First-principles data

| crystal | symmetry | case | functional | result |
|---|---|---|---|---|
| Ir2Ga3 | P-3m1 | - | PET-OMat-S (machine-learned potential) | frequency of the lowest Γ-point optical mode (negative values denote imaginary frequencies) 94.71 1/cm |
| B4PBiSb2 | No. 160 | - | N12 | frequency of the lowest Γ-point optical mode (negative values denote imaginary frequencies) 64.98 1/cm |
| 1T-SnSe2 | P-3m1 | +4.5% shear strain between [11-20] and [1-100] | DFT (LDA) | frequency of the lowest Γ-point optical mode (negative values denote imaginary frequencies) 126.6 1/cm |
| KTaF6 | No. 225 | with the lattice vectors of RbTaF6 | DFT-r2SCAN | frequency of the lowest Γ-point optical mode (negative values denote imaginary frequencies) 47.16 1/cm; mean electronic dielectric constant ε∞ 1.609; static refractive index n(0) averaged over directions 1.268; ne − no 0.000 |